Simulation summary

Task: estimate the MACE-MPA-0 (machine-learned potential) result for monoclinic TaTiPd2Si4 in Pm, monoclinic.
Answer: cell volume per atom 14.8 A^3/atom

Task: estimate the PET-OMAD-S+D3(BJ) (machine-learned potential) result for hexagonal SnSiC2 in P6_3mc, hexagonal (-1.6% isotropic strain within the (0001) plane).
Answer: cell volume per atom 12.5 A^3/atom